- Al2AsSb [R3m], Ga substituting for Al (next to 1 As and 3 Sb), 1 in 14: HSE06@PBE theoretical maximum bandgap in the neighbourhood of the Fermi energy 1.061 eV, theoretical energy separation between the highest filled and lowest empty states 1.061 eV
- Mg3Cu5 [Amm2], (010) surface, 6.0 Å film: LDA (remark: doubtful: it includes the strain energy of another functional's geometry) γ$_{surf}$ 1.7 J m-2
- rutile MnF$_{2}$: r2SCAN cell parameter a 4.867 Å, lattice constant c 3.298 Å [experiment: a = 4.87, c = 3.31 Å (tetragonal)]
- NiCuAl [P3m1], neutral aluminum-on-nickel antisite, 27-atom cell, from the pure elements: MACE-MPA-0 (machine-learned potential) defect formation enthalpy ΔH$_{f}$ -0.3 eV
- PdNb2S6 [C2/m]: PBE+D3(BJ) mean interlayer d-spacing 5.677 Å
- (101)-oriented tetragonal TlSe surface, 10.8 Å film: PBE γ$_{surf}$ 0.3 J m-2
- (100)-oriented orthorhombic TiNiSi surface, 12.3 Å film: LDA (remark: doubtful: it includes the strain energy of another functional's geometry) γ$_{surf}$ 3.0 J m-2
- (110)-oriented YPtSb surface [F$\bar{4}$3m], 13.9 Å film: r2SCAN work function 3.6 eV
- Pb4SnTe5 [R-3m], (11-20) surface, 4.5 Å film: HSE06 EA 3.5 eV
- HfNi$_{2}$Si$_{2}$ [I4/mmm]: revPBE E$_{f}$ -0.7 eV per atom
- VSi$_{2}$, (0001)-cut slab, about 8 Å thick, with W for the outermost V: r2SCAN work function 4.4 eV
- β-Ge3N4 [P63/m], (0001) surface, 6.2 Å film: PBE avg. NN distance r$_{NN}$ 1.811 Å, film thickness t from the outermost nuclear positions 5.329 Å, shortest interatomic distance 1.761 Å
- Ta2Ga3 [P4/m], Cd substituting for Ga (next to 4 Ga and 8 Ta), 1 in 18: LDA (remark: doubtful: it includes the strain energy of another functional's geometry) ΔE$_{sub}$ 0.5 eV
- (11$\bar{2}$0)-oriented PdNiSeTe surface [P3m1], 7.9 Å film: LDA electronic density of states near the Fermi level (within about 0.2 eV) 0.614 states/eV per atom
- CdMg$_{3}$S$_{3}$Se [R3m]: PET-OMAD-S (machine-learned potential) bulk modulus B 54 GPa
- tetragonal PbTiO$_{3}$, nitrogen replacing oxygen (1-fold site), 8.33% N: PBE+U (remark: doubtful) total magnetization of the cell 0.136 μ_B, maximum spin magnetic moment on a single atom 0.080 μ_B
- Ba$_{4}$SnPbO$_{8}$ [Cmmm]: r2SCAN (remark: doubtful) hole effective mass m$_{h}$* harmonically averaged over directions 1.851 mₑ
- RbKSn$_{2}$O$_{3}$ [R$\bar{3}$m]: MACE-MPA-0 (machine-learned potential) bulk modulus B 23 GPa
- Li$_{2}$Te, (111)-cut slab, about 11 Å thick, with Na for the outermost Li: PBE avg. NN distance r$_{NN}$ 2.849 Å, thickness t measured between outermost atomic centres 10.02 Å, distance from a substituted site to the nearest host atom in the film 2.936 Å
- Cd$_{2}$HgSe$_{3}$ [P3m1]: PBE theoretical energy separation between the highest filled and lowest empty states 0.000 eV
- (100)-oriented Zr$_{2}$N surface [P4$_{2}$/mnm], 13.4 Å film: PBE (remark: doubtful: it includes the strain energy of another functional's geometry) γ$_{surf}$ 2.3 J m-2
- CaPt3O4 [Pm-3n]: PBE cell volume per atom 13 Å^3/atom
- D03 Fe$_{3}$Ni: WC magnetic moment 2.2 Bohr magnetons per atom
- InGa3Sb3As [Amm2], neutral Sb vacancy (next to 2 Ga and 2 In), 32-atom cell, from the pure elements: r2SCAN+D3(BJ)-ATM defect formation enthalpy ΔH$_{f}$ 1.6 eV
- YSc$_{2}$InN$_{4}$ [R3m], neutral vacancy on the yttrium sublattice, 32-atom cell: PBE+rVV10L (remark: doubtful) total magnetization of the cell 0.468 μ_B, maximum spin magnetic moment on a single atom 0.144 μ_B
- Ga$_{2}$SeS [P$\bar{3}$m1], two-dimensional (2D) nanosheet, 1 layer: LDA (remark: doubtful) valence band maximum below the vacuum level 6.1 eV
- WMo$_{2}$C$_{3}$ [Cm]: r2SCAN shortest interatomic distance 2.191 Å
- SnSi3C4 [P-43m], Ga substituting for Sn, 1 in 8: revPBE+D3(BJ) (remark: doubtful) total magnetization of the cell 0.933 μ_B
- Na [Pm$\bar{3}$n]: PBE density 1.020 g/cm³ [experiment: Na (Im-3m): density = 1 g/cm³ (293 K)]
- stannite Cu₂ZnGeS₄ [I-42m], neutral V_{Cu}, 32-atom cell, from the pure elements: r2SCAN defect formation enthalpy ΔH$_{f}$ 0.8 eV
- (11$\bar{2}$0)-oriented WP surface [P$\bar{6}$m2], 4.8 Å film: MACE-MPA-0 (machine-learned potential) γ$_{surf}$ 2.1 J m-2
- (100)-oriented WMoNi$_{4}$ surface [C2/m], 7.6 Å film: PBEsol electronic density of states near the Fermi level (within about 0.2 eV) 1.123 states/eV per atom